{"compound": "chalcopyrite ZnSiAs2", "space_group": "I-42d", "system": "elements: As and Si", "method": "DFT-r2SCAN", "energy cost of the most favourable interchange of one arsenic atom and one silicon atom [eV]": 1.78}